Computed values

| crystal | method | shortest bond from adsorbate Al to surface Al [Å] | shortest bond from adsorbate C to surface Al [Å] | longest Al-C bond length within the adsorbate [Å] | longest C-C bond length within the adsorbate [Å] |
|---|---|---|---|---|---|
| Al-terminated Ni2Al3(10-11) slab carrying adsorbed Al(CH3CH(CH2)CH3)(CH2CHCH2) | rev-vdW-DF2 | 2.60 | 2.04 | 2.28 | 1.55 |